Compound; System; Method; Remark; Result
Si(111), with one H on each top Si atom, then modified (H replaced by Cl: 5.2 per nm²); recoil ejection of Cl from the surface, kick along the outward normal to the Cl atom, which has 1 Cl-Si bond to the surface and is outermost, 1.15 nm² cell at 0 K; r²SCAN+rVV10 on r²SCAN geometries; the same calculation in r2SCAN missed its lab check on differences between elements' cohesive energies; energy required to fully detach neutral Cl without re-optimisation of any atomic positions 4.21 eV
Si0.5Ge0.5(100)-(2×1), with one H on each dimer atom, then modified (added HCl: 1.6 per nm²); recoil ejection of GeH2 from the surface, kick along the outward normal to the group GeH2 as a whole, which has 1 Ge-Ge and 1 Ge-Si bonds to the surface and whose Ge lies 1.82 Å below the highest atom, 1.22 nm² cell at 0 K; r2SCAN; not checked against measurements; ΔE for removal of neutral GeH2 to infinity (all atoms frozen) 4.37 eV